Calculated properties

Pb<sub>6</sub>S<sub>3</sub>SeTe<sub>2</sub> (P2/m), +3% equibiaxial strain in (001); PBE; largest S–ligand distance in the first coordination shell 3.162 angstrom; strain component in the direction normal to (001) -3.126 %